Computed values

- tetragonal BaMoO4(001)/cubic Cu3VS4(100) interface, lattice match 2: r²SCAN+rVV10 shortest distance across 2.00 Å
- P4mm BaTiO3(110) on Pca21 HfO2(110): r²SCAN+rVV10 with HSE06 band edges valence offset (film less substrate) 0.210 eV, conduction offset (film less substrate) -2.55 eV